First-principles data

HfSi3C4 (P3m1), at 10 GPa
functional: LAK
hole conductivity effective mass (directional harmonic mean): 2.428 m0

vacancy-ordered double perovskite potassium hexachlorotitanate, under uniaxial strain of -0.8% in the [110] direction
functional: DFT (PBEsol)
remark: doubtful
hole conductivity effective mass (directional harmonic mean): 1.353 m0

B1 rubidium hydride, +1.5% biaxial strain parallel to (001)
functional: DFT (PBEsol)
hole conductivity effective mass (directional harmonic mean): 0.848 m0
strain-induced change in total energy: 0.673 meV/atom
avg. in-plane stress (+ = tension): 0.446 GPa

orthorhombic PbSi2C3 (Imm2, No. 44), under uniaxial strain of +2.4% in the [010] direction
functional: PBEsol+D3(BJ)
remark: doubtful
hole conductivity effective mass (directional harmonic mean): 0.904 m0

rhombohedral Al2PAs (R3m, No. 160)
functional: DFT (r2SCAN)
hole conductivity effective mass (directional harmonic mean): 0.307 m0

Ga2AlBN4 (Cm)
functional: DFT (PBEsol)
hole conductivity effective mass (directional harmonic mean): 0.704 m0

monoclinic In3ScN4 (Pc, No. 7)
functional: DFT-LDA
remark: doubtful
hole conductivity effective mass (directional harmonic mean): 0.437 m0

tetragonal Cs3BrI2 (I4/mmm, No. 139)
functional: DFT (r2SCAN)
hole conductivity effective mass (directional harmonic mean): 1.355 m0

monoclinic La2ScAlO6 (C2/m, No. 12)
functional: DFT (r2SCAN)
hole conductivity effective mass (directional harmonic mean): 1.457 m0

tetragonal BaSrHf2O6 (P4/mmm, No. 123), [001] axis strained by +2%, remaining dimensions unchanged
functional: AM05
remark: doubtful
hole conductivity effective mass (directional harmonic mean): 1.237 m0

SrBiSe2F, 2D form, constrained to the SrBiS2F lattice
functional: LAK
hole conductivity effective mass (directional harmonic mean): 0.149 m0

rhombohedral Zn5STe4 (R3m, No. 160), +1.2% biaxial strain parallel to (0001)
functional: DFT (PBEsol)
hole conductivity effective mass (directional harmonic mean): 0.195 m0
strain-induced change in total energy: 2.279 meV/atom
avg. in-plane stress (+ = tension): 1.244 GPa